Computed values

2×1-reconstructed Si(001), otherwise Br-terminated, reaction Si2H6(g) → SiH3* + SiH3* (dissociative adsorption) at the two atoms of one dimer (bare Si and bare Si), 2.36 nm² supercell by r²SCAN+rVV10 -> Si-Si distance at the transition state (a bond that the reaction forms, shorter of two) 2.61 Å, Si-Si distance at the transition state (a bond that the reaction forms, longer of two) 2.78 Å, d(Si–Si) at the TS (bond cleaved) 2.55 angstrom, lower bound on the imaginary frequency of the transition state 180 1/cm